| Compound | Case | Functional | Remark | dNN of Ar [Å] | Coordination number of Ar |
|---|---|---|---|---|---|
| single Ar atom inserted into amorphous Ta4N5 | in the deepest energy well of each simulation box, averaged over boxes | r2SCAN | a most stable site has a host atom moved to another place, and a lower one may have been missed; a learned potential made the glass | 2.58 | 9 |